Calculated properties

formula, symmetry, theory, "near-Fermi-level density of states (DOS, window half-width ≈ 0.4 eV) [states/eV per atom]"
Nb2WMoSe8, Pmm2, PBE, 0.471